Calculated properties

cubic BiInTi$_{6}$(201) surface [#200]; DFT (r2SCAN); surface energy: 1.58 J/m²
trigonal Al$_{2}$CaSi$_{2}$(20$\bar{2}$1) surface [#164]; DFT (r2SCAN); work function: 3.35 eV